According to r2SCAN meta-GGA, the (001) surface of KCr4O8 [I4/m] (ending in KCr4O8 over KCr4O8) has an azimuthally averaged tensile surface stress of -1.5 N/m.
At the r2SCAN meta-GGA level, a (01-12) slab of rhombohedral Ba4PtO6 [No. 167] (half a plane of Ba termination above O) (remark: The ionisation energy lies outside the usual range, so it may be wrong) shows an azimuthally averaged tensile surface stress of 0.8 N/m.
According to r2SCAN meta-GGA, a (100) slab of tetragonal SrCoZn2Ga [No. 123] (half a plane of SrZn termination above CoZnGa) has an azimuthally averaged tensile surface stress of 0.8 N/m.
At the r2SCAN meta-GGA level, the (011) surface of K(H2SO4)(HSO4) [P21/c] (ending in H over 2 O and H) shows an azimuthally averaged tensile surface stress of 0.1 N/m.
At the r2SCAN meta-GGA level, a (010) slab of orthorhombic Sr4Pd5P5 [No. 63] (Pd termination above P) shows an azimuthally averaged tensile surface stress of 0.3 N/m.
According to r2SCAN meta-GGA, a (100) slab of tetragonal GaRuSbO6 [No. 102] (O (out of 3 O) termination above 2 O (out of 3 O) and GaRuSb) has an azimuthally averaged tensile surface stress of 0.2 N/m.
At the r2SCAN meta-GGA level, the (311) surface of V4W4Mo3 [C2/m] (ending in V4W4Mo3 over V4W4Mo3) shows an azimuthally averaged tensile surface stress of 3.9 N/m.
At the r2SCAN meta-GGA level, a (111) slab of tetragonal NiCu2Zn [No. 123] (NiCu2Zn termination above NiCu2Zn) shows an azimuthally averaged tensile surface stress of 2.1 N/m.
According to r2SCAN+rVV10, a (100) slab of cubic Rb2LiDyBr6 [No. 225] (half a plane of Rb2Br2 termination above LiDyBr4) (remark: 4f levels left out) has an azimuthally averaged tensile surface stress of 0.2 N/m.
At the r2SCAN meta-GGA level, a (10-1) slab of monoclinic Fe3Al8 [No. 15] (2 Al termination above Al) shows an azimuthally averaged tensile surface stress of -0.3 N/m.
At the r2SCAN meta-GGA level, a (001) slab of orthorhombic HoCo2In [No. 51] (In termination above Ho) shows an azimuthally averaged tensile surface stress of 0.7 N/m.
At the r2SCAN meta-GGA level, a (110) slab of tetragonal Hf4FeCo [No. 97] (half a plane of Hf termination above Hf) shows an azimuthally averaged tensile surface stress of 2.0 N/m.